Simulation summary

* Ta2V [I4/mmm, no. 139]: r²SCAN bulk modulus 197 GPa
* CO2 [I-42d]: r²SCAN bulk modulus 160 GPa; vs observed: bulk modulus 136 GPa (V (partially collapsed β-cristobalite), EOS fit to 8-65 GPa data, XRD equation of state)
* half-Heusler LiInGe [F-43m]: GGA-PBEsol bulk modulus 49 GPa
* Se6SnTaTi [P3m1, no. 156]: rVV10 bulk modulus 39 GPa
* CaYAu2Sn2 [P-3m1]: PET-MAD-S 1.6 (machine-learned potential) bulk modulus 58 GPa
* Ta3As2 [P4/m]: SevenNet-l3i5 (machine-learned potential) bulk modulus 182 GPa
* NbW3 [Cmcm, no. 63]: PET-OMat-S (machine-learned potential) bulk modulus 263 GPa
* CCuS2Ta2 [P3m1, no. 156]: r²SCAN bulk modulus 170 GPa